Relaxed structures from a DFT study of these cases:
- an N dangling bond (backed by two Si and one Ga) with O in place of the N near the interface of Si3N4 on the polar faces of GaN
- an N dangling bond (backed by two Si and one Ga) near the interface of Si3N4 on the polar faces of GaN

They can include metastable forms and reference structures, such as a clean host or a free molecule. Learned potentials proposed many of the starting structures, and made any amorphous part.

A periodic cell (Ga75H20N145OSi50), relaxed in r2SCAN:
291
Lattice="11.4786 0 0 -0.4415 11.4701 0 -0.2932 -0.2245 23.9293" pbc="T T T"
H 7.248 10.301 0.023
N 10.159 1.232 0.446
N 0.031 6.63 0.546
N 9.181 4.405 0.688
N 1.685 0.433 0.844
N 6.993 1.966 0.799
N 3.838 2.715 0.84
N 0.76 3.567 0.839
N 6.131 4.981 0.765
N 2.167 8.857 0.83
N 10.538 9.636 0.783
N 4.302 11.093 0.782
N 3.057 5.777 0.865
N 8.304 7.356 0.928
N 5.265 8.079 0.893
N 7.418 10.405 1.013
Ga 8.738 2.499 1.25
Ga 10.134 7.84 1.347
Ga 9.233 10.974 1.316
Ga 6.528 0.274 1.446
Ga 0.402 1.68 1.358
Ga 5.691 3.172 1.407
Ga 10.949 4.875 1.419
Ga 4.752 6.262 1.412
Ga 1.784 7.029 1.362
Ga 0.842 10.183 1.384
Ga 3.373 0.903 1.454
Ga 2.582 4.086 1.464
Ga 7.844 5.561 1.459
Ga 3.917 9.339 1.489
Ga 6.998 8.616 1.558
N 0.357 1.741 3.337
N 8.798 2.504 3.27
N 10.968 4.832 3.339
N 1.695 7.089 3.349
N 10.108 7.846 3.311
N 9.222 10.937 3.298
N 6.535 0.196 3.401
N 3.476 0.948 3.405
N 5.655 3.26 3.369
N 2.572 4.002 3.407
N 7.876 5.549 3.38
N 4.817 6.317 3.383
N 3.912 9.364 3.409
N 0.817 10.122 3.36
N 7.004 8.613 3.463
Ga 1.684 0.451 3.983
Ga 10.093 1.236 3.991
Ga 7.014 1.996 3.957
Ga 3.903 2.734 4.027
Ga 0.805 3.509 3.996
Ga 9.212 4.267 3.98
Ga 6.103 5.029 4.019
Ga 3.026 5.806 3.98
Ga -0.049 6.601 4.012
Ga 8.352 7.334 4.013
Ga 2.125 8.86 4.017
Ga 10.533 9.646 3.973
Ga 7.458 10.428 4.005
Ga 5.23 8.083 4.056
Ga 4.346 11.157 4.054
N 7.01 1.986 5.93
N 9.218 4.273 5.932
N 3.026 5.803 5.946
N 10.533 9.645 5.937
N 1.693 0.456 5.957
N 10.097 1.222 5.958
N 3.906 2.741 5.979
N 0.813 3.509 5.952
N 6.118 5.031 5.961
N -0.06 6.578 5.959
N 8.346 7.341 5.955
N 5.23 8.094 5.991
N 2.136 8.872 5.966
N 7.458 10.413 5.96
N 4.347 11.158 5.998
Ga 6.562 0.209 6.597
Ga 3.451 0.964 6.622
Ga 0.386 1.73 6.619
Ga 8.765 2.492 6.583
Ga 5.676 3.243 6.593
Ga 2.581 4.022 6.598
Ga 10.983 4.785 6.589
Ga 7.887 5.55 6.563
Ga 4.787 6.298 6.599
Ga 1.717 7.083 6.591
Ga 10.107 7.871 6.592
Ga 7.007 8.622 6.573
Ga 3.899 9.37 6.612
Ga 0.818 10.149 6.611
Ga 9.22 10.909 6.607
N 8.762 2.496 8.538
N 5.672 3.235 8.545
N 10.997 4.784 8.541
N 7.885 5.561 8.5
N 4.794 6.287 8.546
N 1.724 7.086 8.534
N 10.116 7.891 8.54
N 7.003 8.624 8.519
N 6.552 0.194 8.561
N 3.452 0.964 8.579
N 0.398 1.725 8.594
N 2.583 4.017 8.557
N 3.9 9.357 8.552
N 0.833 10.146 8.581
N 9.222 10.905 8.578
Ga 9.21 4.298 9.133
Ga -0.045 6.591 9.137
Ga 8.34 7.349 9.118
Ga 5.239 8.079 9.141
Ga 10.095 1.237 9.18
Ga 6.997 1.978 9.194
Ga 3.902 2.749 9.218
Ga 0.84 3.513 9.242
Ga 6.133 5.016 9.159
Ga 3.02 5.798 9.2
Ga 2.145 8.855 9.224
Ga 10.568 9.658 9.247
Ga 7.439 10.393 9.176
Ga 4.325 11.14 9.184
Ga 1.715 0.439 9.285
N 8.353 7.373 11.031
N 10.075 1.246 11.135
N 9.203 4.331 11.057
N 6.147 4.986 11.109
N 3.012 5.8 11.144
N -0.048 6.623 11.055
N 5.255 8.047 11.076
N 4.292 11.094 11.121
N 6.997 1.961 11.16
N 3.9 2.756 11.171
N 0.834 3.523 11.238
N 2.158 8.829 11.18
N 7.438 10.394 11.167
N 1.725 0.422 11.267
N 10.591 9.711 11.282
Ga 6.485 0.165 11.745
Ga 8.771 2.558 11.718
Ga 10.966 4.86 11.661
Ga 7.877 5.62 11.721
Ga 4.803 6.252 11.708
Ga 10.102 7.876 11.73
Ga 7.006 8.577 11.708
Ga 9.184 10.96 11.688
Ga 5.669 3.221 11.781
Ga 1.684 7.047 11.821
Ga 3.942 9.282 11.757
Ga 3.498 0.964 11.867
Ga 0.368 1.712 11.864
Ga 2.608 4.051 11.927
Ga 0.952 10.099 12.023
H 0.205 1.523 13.393
H 3.753 1.131 13.45
N 6.083 0.019 13.571
N 8.921 2.96 13.563
N 10.795 5.197 13.589
N 8.083 5.785 13.634
N 5.007 6.11 13.604
N 10.004 7.816 13.622
N 6.987 8.284 13.591
N 1.407 7.127 13.74
N 4.063 8.688 13.744
N 2.941 4.278 13.8
N 5.559 3.148 13.857
O 8.872 0.166 13.984
H -0.02 4.529 14.015
N 1.565 9.815 13.963
H 6.53 3.387 14.092
Si 9.147 4.581 14.088
H 4.266 9.626 14.128
Si 8.407 7.43 14.152
Si 5.499 7.616 14.197
Si -0.214 6.836 14.268
Si 4.546 4.656 14.356
H 0.441 2.646 14.465
Si 2.386 8.338 14.485
Si 5.546 1.345 14.592
Si 8.776 1.746 14.746
Si 6.938 11.246 14.655
N 0.541 3.395 15.155
N 7.19 1.426 15.339
Si 2.165 3.899 15.268
Si 0.87 10.591 15.255
N 1.485 0.803 15.498
N 10.658 10.608 15.691
N 3.356 2.724 15.844
N 9.201 4.332 15.754
N 4.621 0.444 15.915
N 10.065 1.837 15.912
N 5.699 7.657 15.906
N 8.472 7.864 15.857
N 6.592 10.19 15.924
N -0.388 6.789 16.017
N 4.698 4.823 16.087
Si 10.606 3.451 16.18
N 2.809 8.039 16.17
Si -0.159 0.767 16.258
Si 2.981 1.165 16.284
H 9.041 5.118 16.37
N 1.946 5.251 16.395
Si 7.044 8.601 16.437
Si 9.807 7.59 16.901
Si 4.379 7.923 16.903
N 1.301 10.035 16.902
Si 5.26 10.864 16.923
Si 4.522 3.33 16.983
H 6.4 2.053 17.062
Si 3.44 5.389 17.202
Si 0.495 5.747 17.156
Si -0.356 10.191 17.304
N 4.254 9.567 17.54
N 11.068 4.204 17.618
Si 2.515 9.166 17.607
N 5.676 2.351 17.727
H 6.808 6.043 17.837
N 2.562 1.352 17.932
N -0.161 0.31 18.001
N 10.316 8.906 17.954
N 9.394 6.434 18.089
N 4.063 6.691 18.101
N 6.849 0.117 18.178
N 3.481 3.997 18.197
N 7.087 8.768 18.152
H 1.986 0.625 18.331
N 0.605 6.738 18.593
H 8.738 2.134 18.656
Si 7.924 5.988 18.794
Si 2.657 2.727 18.939
Si 7.37 10.358 18.884
N 9.636 2.2 19.13
Si 10.057 3.88 19.057
Si 5.908 1.269 19.153
N 8.35 4.422 19.337
N 2.107 8.845 19.341
Si 10.357 0.677 19.419
Si 10.563 6.509 19.374
N 8.975 10.664 19.514
Si 6.5 8.122 19.717
Si 10.11 9.291 19.651
Si 4.274 6.272 19.826
Si 1.604 7.263 19.945
N 4.97 -0.069 19.955
N 1.286 3.023 19.971
N 3.8 2.3 20.125
N 10.921 4.974 20.081
N 5.424 4.897 20.169
N 7.495 6.858 20.248
N 2.564 5.855 20.277
N 9.897 7.765 20.325
N 4.892 7.919 20.273
N 6.635 9.75 20.319
N 6.393 2.469 20.372
Si 7.11 4.032 20.437
N 2.137 0.314 20.516
Si 1.118 4.65 20.616
N -0.03 9.883 20.607
Si 1.715 10.059 20.588
Si 3.769 0.739 20.797
Si 4.889 3.364 20.756
Si 4.777 9.732 20.806
N 10.984 0.93 21.14
Si 1.124 1.593 21.059
H -0.39 10.697 21.123
Si 8.689 7.368 21.473
H 0.164 8.229 21.527
N 0.703 7.364 21.568
N 3.135 9.87 21.683
Si 7.256 10.091 21.918
N 8.359 0.282 22.152
N 7.361 4.298 22.176
N 0.771 4.827 22.326
N 8.2 8.742 22.326
N 4.514 3.635 22.416
N 9.542 6.024 22.369
N 5.527 10.143 22.408
H 7.559 0.821 22.504
N 4.075 0.936 22.475
Si 9.8 1.256 22.499
N 1.671 2.297 22.543
N 10.118 3.031 22.524
H 5.494 6.119 22.565
Si -0.166 6.236 22.651
Si 8.966 4.393 22.838
Si 5.784 4.721 22.943
Si 3.425 2.403 23.047
Si 0.378 3.35 23.045
Si 4.048 10.824 22.959
H 1.932 8.631 23.737
H 10.173 9.396 23.691
H 7.957 7.287 23.846
H 5.011 7.91 23.802

A periodic cell (Ga75H20N145OSi50), relaxed in r2SCAN:
291
Lattice="11.4786 0 0 -0.4415 11.4701 0 -0.2932 -0.2245 23.9293" pbc="T T T"
H 7.246 10.294 0.02
N 10.16 1.232 0.444
N 0.032 6.629 0.543
N 9.183 4.404 0.686
N 1.685 0.432 0.836
N 6.993 1.965 0.794
N 3.839 2.714 0.839
N 0.762 3.567 0.836
N 6.132 4.98 0.766
N 2.166 8.856 0.829
N 10.538 9.634 0.782
N 4.302 11.092 0.779
N 3.056 5.775 0.863
N 8.303 7.353 0.927
N 5.264 8.077 0.892
N 7.417 10.402 1.009
Ga 8.737 2.497 1.252
Ga 10.134 7.839 1.349
Ga 9.232 10.971 1.316
Ga 6.529 0.272 1.446
Ga 0.403 1.678 1.359
Ga 5.692 3.169 1.41
Ga 10.95 4.873 1.421
Ga 4.75 6.261 1.416
Ga 1.783 7.028 1.366
Ga 0.841 10.183 1.385
Ga 3.371 0.901 1.454
Ga 2.583 4.085 1.467
Ga 7.846 5.559 1.462
Ga 3.916 9.338 1.489
Ga 6.998 8.613 1.559
N 0.354 1.737 3.336
N 8.794 2.5 3.269
N 10.965 4.827 3.34
N 10.104 7.842 3.31
N 9.218 10.934 3.295
N 6.531 0.193 3.399
N 3.47 0.944 3.403
N 5.652 3.255 3.369
N 2.567 3.998 3.409
N 7.873 5.544 3.381
N 4.812 6.312 3.384
N 1.69 7.085 3.351
N 3.907 9.36 3.408
N 0.813 10.12 3.359
N 7 8.607 3.462
Ga 1.678 0.446 3.99
Ga 10.089 1.232 3.992
Ga 7.011 1.992 3.962
Ga 3.899 2.729 4.03
Ga 0.8 3.503 4.001
Ga 9.209 4.261 3.985
Ga 6.1 5.025 4.021
Ga 3.021 5.802 3.985
Ga -0.054 6.597 4.018
Ga 8.35 7.329 4.017
Ga 2.119 8.858 4.021
Ga 10.529 9.642 3.975
Ga 7.454 10.423 4.005
Ga 5.225 8.079 4.056
Ga 4.341 11.153 4.053
N 7.005 1.981 5.932
N 9.212 4.264 5.936
N 3.017 5.797 5.948
N 10.525 9.639 5.934
N 1.682 0.45 5.962
N 10.089 1.215 5.955
N 3.898 2.734 5.979
N 0.804 3.501 5.957
N 6.112 5.025 5.962
N -0.07 6.573 5.964
N 8.341 7.334 5.957
N 5.221 8.088 5.989
N 2.126 8.868 5.969
N 7.45 10.406 5.955
N 4.337 11.152 5.995
Ga 6.554 0.201 6.596
Ga 3.441 0.956 6.625
Ga 0.372 1.721 6.631
Ga 8.762 2.482 6.593
Ga 5.67 3.236 6.594
Ga 2.572 4.015 6.601
Ga 10.975 4.779 6.596
Ga 7.882 5.542 6.567
Ga 4.78 6.291 6.599
Ga 1.709 7.078 6.594
Ga 10.1 7.87 6.603
Ga 7 8.615 6.572
Ga 3.89 9.365 6.613
Ga 0.804 10.143 6.623
Ga 9.212 10.903 6.61
N 8.759 2.482 8.547
N 5.661 3.227 8.545
N 10.986 4.778 8.55
N 7.878 5.549 8.505
N 4.783 6.277 8.545
N 1.714 7.079 8.536
N 6.992 8.61 8.511
N 6.539 0.186 8.552
N 3.439 0.954 8.581
N 0.378 1.713 8.606
N 2.57 4.008 8.559
N 10.106 7.892 8.551
N 3.887 9.35 8.552
N 0.811 10.138 8.592
N 9.209 10.896 8.566
Ga 9.2 4.284 9.142
Ga -0.057 6.589 9.139
Ga 8.33 7.342 9.118
Ga 5.23 8.072 9.136
Ga 10.077 1.203 9.221
Ga 6.989 1.967 9.187
Ga 3.891 2.738 9.214
Ga 0.827 3.498 9.243
Ga 6.124 5.007 9.158
Ga 3.009 5.79 9.198
Ga 2.129 8.851 9.223
Ga 7.434 10.385 9.178
Ga 4.317 11.133 9.185
Ga 1.7 0.43 9.29
Ga 10.539 9.671 9.289
N 8.342 7.36 11.034
N 6.985 1.951 11.149
N 9.193 4.315 11.074
N 6.136 4.975 11.113
N 3.002 5.79 11.143
N -0.057 6.615 11.063
N 5.237 8.033 11.07
N 7.407 10.373 11.122
N 4.278 11.086 11.126
N 10.051 1.195 11.165
N 3.886 2.743 11.169
N 0.822 3.509 11.243
N 2.141 8.823 11.18
N 1.709 0.415 11.273
N 10.55 9.722 11.31
Ga 10.962 4.849 11.64
Ga 6.484 0.145 11.727
Ga 8.764 2.513 11.721
Ga 7.863 5.615 11.716
Ga 4.792 6.246 11.703
Ga 10.092 7.884 11.721
Ga 6.992 8.581 11.691
Ga 3.929 9.273 11.745
Ga 5.658 3.203 11.76
Ga 1.678 7.042 11.817
Ga 3.482 0.95 11.871
Ga 0.335 1.687 11.866
Ga 2.599 4.039 11.916
Ga 9.095 10.936 11.917
Ga 0.917 10.09 12.013
H 3.747 1.113 13.447
H 0.209 1.548 13.407
N 8.912 2.986 13.539
N 6.161 0.067 13.568
N 10.81 5.204 13.61
N 5.014 6.106 13.601
N 10.011 7.814 13.617
N 6.985 8.267 13.572
N 8.091 5.798 13.657
N 1.417 7.124 13.745
N 4.071 8.687 13.737
O 8.482 11.156 13.725
N 2.949 4.283 13.791
N 5.565 3.142 13.859
H 6.541 3.41 14.028
H 0.004 4.532 14.013
Si 9.18 4.606 14.007
N 1.575 9.81 13.962
Si 8.413 7.456 14.146
H 4.28 9.623 14.121
Si 5.509 7.616 14.185
Si 4.554 4.656 14.346
Si -0.204 6.857 14.266
H 0.462 2.642 14.454
Si 2.401 8.34 14.481
Si 5.605 1.339 14.579
Si 7.106 11.249 14.556
Si 8.685 2.313 15.088
N 0.567 3.401 15.141
N 7.287 1.432 15.321
Si 2.191 3.917 15.262
Si 0.888 10.582 15.255
N 1.494 0.798 15.497
N 9.104 4.067 15.698
N 10.679 10.584 15.701
N 3.357 2.737 15.843
N 8.48 7.879 15.85
N 4.662 0.477 15.899
N 5.72 7.679 15.894
N 6.646 10.238 15.883
N 10.104 1.839 15.97
N -0.4 6.78 16.011
N 4.708 4.829 16.081
Si 10.713 3.417 16.215
N 2.827 8.038 16.17
Si -0.149 0.734 16.259
Si 2.998 1.173 16.27
H 8.669 4.67 16.39
N 1.955 5.262 16.395
Si 7.061 8.646 16.41
Si 9.799 7.59 16.898
Si 4.404 7.934 16.892
N 1.326 10.036 16.906
Si 5.307 10.879 16.881
Si 4.524 3.338 16.977
H 6.397 2.038 17.067
Si 0.512 5.782 17.15
Si 3.454 5.402 17.201
Si -0.328 10.177 17.315
N 4.283 9.587 17.511
N 11.059 4.253 17.607
Si 2.548 9.175 17.603
N 5.687 2.368 17.723
H 6.823 6.041 17.828
N 2.583 1.357 17.921
N -0.138 0.301 18.007
N 10.327 8.899 17.957
N 9.401 6.434 18.088
N 4.086 6.701 18.096
N 7.097 8.788 18.135
N 6.865 0.137 18.17
N 3.491 4.007 18.195
H 2.02 0.623 18.326
N 0.616 6.754 18.591
H 8.692 2.151 18.839
Si 7.932 5.999 18.796
Si 2.669 2.732 18.933
Si 7.38 10.373 18.875
N 9.666 2.213 19.121
Si 10.063 3.894 19.067
Si 5.911 1.272 19.151
N 8.354 4.424 19.331
N 2.13 8.852 19.337
Si 10.377 0.678 19.416
Si 10.573 6.524 19.372
N 8.984 10.674 19.51
Si 10.116 9.297 19.65
Si 6.509 8.139 19.701
Si 4.288 6.283 19.822
N 4.979 -0.064 19.95
Si 1.618 7.274 19.945
N 1.293 3.029 19.96
N 3.812 2.303 20.118
N 10.935 4.987 20.075
N 5.433 4.902 20.165
N 7.499 6.869 20.24
N 2.576 5.864 20.271
N 9.901 7.772 20.326
N 4.904 7.93 20.265
N 6.645 9.762 20.311
N 6.403 2.476 20.365
Si 7.111 4.044 20.438
N 2.146 0.321 20.507
Si 1.13 4.657 20.614
N -0.018 9.885 20.6
Si 1.727 10.065 20.582
Si 3.778 0.742 20.795
Si 4.896 3.369 20.755
Si 4.786 9.74 20.802
N 10.996 0.929 21.142
Si 1.133 1.597 21.056
H -0.376 10.698 21.12
Si 8.694 7.374 21.473
H 0.173 8.235 21.524
N 0.711 7.368 21.563
N 3.143 9.878 21.677
Si 7.263 10.098 21.913
N 8.366 0.289 22.146
N 7.365 4.305 22.174
N 0.777 4.831 22.322
N 8.203 8.748 22.321
N 4.518 3.638 22.413
N 9.547 6.026 22.363
N 5.535 10.15 22.402
H 7.569 0.823 22.514
N 4.082 0.941 22.472
Si 9.809 1.257 22.502
N 1.68 2.304 22.536
N 10.124 3.034 22.518
H 5.496 6.121 22.566
Si -0.161 6.239 22.65
Si 8.971 4.396 22.84
Si 5.787 4.723 22.947
Si 3.431 2.406 23.048
Si 0.383 3.353 23.043
Si 4.054 10.828 22.959
H 1.929 8.629 23.736
H 10.173 9.394 23.69
H 7.955 7.28 23.845
H 5.009 7.905 23.802

A periodic cell (Ga75H20N145OSi50, charge +2), relaxed in r2SCAN:
291
Lattice="11.4786 0 0 -0.4415 11.4701 0 -0.2932 -0.2245 23.9293" pbc="T T T"
H 7.247 10.297 0.022
N 10.157 1.231 0.443
N 0.027 6.632 0.543
N 9.178 4.403 0.685
N 6.989 1.966 0.792
N 3.837 2.717 0.838
N 0.755 3.569 0.839
N 6.126 4.981 0.76
N 2.167 8.86 0.822
N 10.536 9.638 0.777
N 4.298 11.095 0.781
N 1.682 0.444 0.888
N 3.05 5.777 0.904
N 8.299 7.355 0.925
N 5.263 8.081 0.887
N 7.415 10.404 1.01
Ga 8.733 2.5 1.257
Ga 9.228 10.972 1.32
Ga 0.378 1.695 1.372
Ga 5.693 3.174 1.413
Ga 10.941 4.878 1.424
Ga 4.768 6.269 1.415
Ga 1.764 7.044 1.372
Ga 10.125 7.844 1.35
Ga 0.834 10.169 1.385
Ga 6.531 0.272 1.451
Ga 3.392 0.908 1.467
Ga 2.572 4.066 1.474
Ga 7.843 5.561 1.461
Ga 3.918 9.34 1.492
Ga 6.997 8.616 1.561
N 0.355 1.742 3.339
N 8.795 2.504 3.268
N 10.966 4.832 3.339
N 1.694 7.09 3.346
N 10.106 7.848 3.308
N 9.221 10.938 3.296
N 6.534 0.198 3.4
N 3.474 0.949 3.407
N 5.654 3.26 3.367
N 2.57 4.005 3.407
N 7.873 5.549 3.377
N 4.811 6.316 3.377
N 3.91 9.365 3.407
N 0.817 10.127 3.353
N 7.002 8.613 3.462
Ga 1.682 0.452 3.993
Ga 10.088 1.236 3.995
Ga 7.013 1.996 3.964
Ga 3.904 2.736 4.033
Ga 0.8 3.512 4.002
Ga 9.208 4.267 3.983
Ga 6.103 5.029 4.021
Ga 3.025 5.809 3.99
Ga -0.054 6.601 4.015
Ga 8.35 7.334 4.015
Ga 2.127 8.864 4.019
Ga 10.529 9.647 3.975
Ga 7.457 10.427 4.008
Ga 5.23 8.085 4.057
Ga 4.348 11.156 4.058
N 7.01 1.988 5.932
N 9.218 4.274 5.932
N 3.025 5.804 5.948
N 10.535 9.647 5.934
N 1.693 0.458 5.959
N 10.097 1.224 5.957
N 3.905 2.743 5.98
N 0.814 3.509 5.953
N 6.116 5.032 5.96
N -0.06 6.579 5.958
N 8.346 7.342 5.953
N 5.229 8.094 5.988
N 2.136 8.874 5.964
N 7.458 10.414 5.959
N 4.346 11.16 5.999
Ga 6.563 0.209 6.597
Ga 3.451 0.965 6.624
Ga 0.386 1.731 6.622
Ga 8.765 2.494 6.584
Ga 5.677 3.244 6.594
Ga 2.58 4.024 6.602
Ga 10.982 4.787 6.589
Ga 7.888 5.551 6.562
Ga 4.788 6.299 6.601
Ga 1.716 7.085 6.593
Ga 10.107 7.871 6.589
Ga 7.008 8.622 6.571
Ga 3.899 9.37 6.611
Ga 0.818 10.151 6.612
Ga 9.22 10.91 6.606
N 8.763 2.496 8.538
N 5.673 3.236 8.547
N 10.998 4.784 8.542
N 7.886 5.562 8.5
N 4.794 6.288 8.548
N 1.725 7.087 8.535
N 10.117 7.891 8.538
N 7.003 8.623 8.517
N 6.553 0.195 8.56
N 3.453 0.967 8.582
N 0.401 1.726 8.597
N 2.584 4.018 8.561
N 3.902 9.357 8.552
N 0.836 10.149 8.583
N 9.225 10.907 8.577
Ga 9.21 4.298 9.13
Ga -0.045 6.592 9.133
Ga 8.341 7.35 9.113
Ga 5.241 8.081 9.137
Ga 10.097 1.239 9.177
Ga 6.999 1.978 9.19
Ga 3.904 2.751 9.214
Ga 0.84 3.514 9.239
Ga 6.135 5.018 9.154
Ga 3.021 5.799 9.196
Ga 2.146 8.856 9.218
Ga 10.57 9.658 9.238
Ga 7.442 10.393 9.167
Ga 4.327 11.141 9.177
Ga 1.716 0.442 9.284
N 8.355 7.375 11.031
N 10.08 1.249 11.136
N 9.204 4.331 11.057
N 6.15 4.988 11.109
N -0.048 6.624 11.055
N 5.257 8.048 11.076
N 4.296 11.094 11.119
N 7 1.959 11.161
N 3.903 2.758 11.179
N 0.836 3.526 11.241
N 3.016 5.8 11.15
N 2.159 8.829 11.179
N 7.444 10.391 11.16
N 1.732 0.428 11.279
N 10.595 9.71 11.278
Ga 6.495 0.159 11.731
Ga 8.773 2.558 11.716
Ga 10.965 4.861 11.653
Ga 7.881 5.621 11.709
Ga 4.809 6.254 11.699
Ga 10.102 7.878 11.721
Ga 7.01 8.58 11.702
Ga 3.944 9.282 11.744
Ga 9.19 10.959 11.667
Ga 5.679 3.224 11.769
Ga 1.683 7.048 11.808
Ga 3.51 0.963 11.855
Ga 0.368 1.716 11.866
Ga 2.609 4.051 11.908
Ga 0.949 10.1 12.006
H 0.206 1.544 13.4
H 3.836 1.153 13.46
N 6.092 -0.007 13.559
N 8.909 2.963 13.566
N 10.788 5.199 13.587
N 8.077 5.792 13.632
N 5.008 6.108 13.607
N 10.002 7.811 13.62
N 6.984 8.289 13.592
N 1.412 7.113 13.742
N 4.059 8.684 13.744
N 2.954 4.281 13.817
N 5.562 3.149 13.859
O 8.876 0.167 13.995
H -0.03 4.526 14.007
N 1.552 9.8 13.963
H 6.538 3.374 14.091
Si 9.14 4.581 14.087
H 4.265 9.625 14.119
Si 8.402 7.436 14.151
Si 5.498 7.625 14.195
Si -0.219 6.829 14.267
Si 4.578 4.65 14.365
Si 5.534 1.328 14.547
H 0.436 2.66 14.464
Si 2.388 8.336 14.475
Si 6.942 11.241 14.65
Si 8.764 1.745 14.744
N 0.532 3.405 15.161
N 7.171 1.42 15.328
Si 2.143 3.922 15.286
Si 0.855 10.58 15.251
N 1.476 0.795 15.49
N 10.645 10.605 15.691
N 9.195 4.343 15.757
N 4.611 0.454 15.901
N 10.052 1.842 15.916
N 3.324 2.742 15.852
N 5.698 7.654 15.907
N 8.47 7.865 15.858
N 6.586 10.189 15.924
N -0.387 6.792 16.019
N 4.71 4.819 16.096
Si 10.592 3.455 16.184
N 2.811 8.036 16.171
Si -0.175 0.767 16.251
Si 2.97 1.16 16.266
H 9.034 5.134 16.366
N 1.949 5.266 16.41
Si 7.042 8.601 16.436
Si 9.804 7.592 16.901
Si 4.383 7.92 16.906
N 1.29 10.028 16.898
Si 5.262 10.876 16.91
Si 4.523 3.33 16.981
H 6.391 2.039 17.055
Si 3.45 5.393 17.211
Si 0.484 5.752 17.161
Si -0.366 10.192 17.304
N 4.237 9.577 17.519
N 11.066 4.207 17.623
Si 2.502 9.165 17.61
N 5.653 2.319 17.715
H 6.81 6.041 17.836
N 2.547 1.354 17.917
N -0.162 0.312 18
N 10.311 8.906 17.958
N 9.399 6.439 18.096
N 4.067 6.695 18.106
N 6.837 0.113 18.177
N 3.481 3.993 18.195
N 7.078 8.768 18.152
H 1.899 0.662 18.27
N 0.603 6.739 18.601
H 8.733 2.137 18.666
Si 7.926 5.986 18.792
Si 2.655 2.719 18.938
Si 7.364 10.358 18.884
N 9.635 2.201 19.132
Si 10.057 3.878 19.06
Si 5.892 1.256 19.157
N 8.356 4.425 19.341
N 2.107 8.842 19.34
Si 10.354 0.679 19.419
Si 10.563 6.512 19.383
N 8.969 10.667 19.511
Si 10.102 9.298 19.648
Si 6.501 8.126 19.717
Si 4.279 6.274 19.832
Si 1.606 7.262 19.948
N 4.968 -0.085 19.957
N 1.299 3.022 19.982
N 3.82 2.283 20.099
N 10.935 4.974 20.082
N 5.426 4.896 20.159
N 7.501 6.862 20.247
N 2.568 5.855 20.279
N 9.889 7.77 20.332
N 4.894 7.918 20.275
N 6.635 9.75 20.322
N 6.394 2.471 20.351
Si 7.117 4.031 20.438
N 2.133 0.313 20.505
Si 1.133 4.649 20.623
N -0.034 9.879 20.608
Si 1.712 10.058 20.586
Si 4.887 3.364 20.747
Si 3.766 0.73 20.795
Si 4.776 9.724 20.813
N 10.98 0.924 21.14
Si 1.118 1.585 21.061
H -0.397 10.688 21.13
Si 8.684 7.366 21.487
H 0.163 8.234 21.528
N 0.689 7.359 21.557
N 3.127 9.867 21.682
Si 7.253 10.094 21.922
N 8.353 0.283 22.154
N 7.357 4.292 22.172
N 0.776 4.824 22.331
N 8.194 8.741 22.33
N 4.506 3.632 22.405
N 9.543 6.016 22.363
N 5.522 10.14 22.409
H 7.558 0.815 22.531
N 4.07 0.933 22.47
Si 9.796 1.253 22.503
N 10.118 3.03 22.518
N 1.664 2.282 22.55
H 5.486 6.113 22.556
Si -0.17 6.231 22.657
Si 8.962 4.387 22.841
Si 5.781 4.717 22.941
Si 3.425 2.399 23.048
Si 0.37 3.344 23.048
Si 4.046 10.823 22.964
H 1.934 8.632 23.73
H 10.167 9.396 23.685
H 7.947 7.287 23.845
H 5.013 7.915 23.796
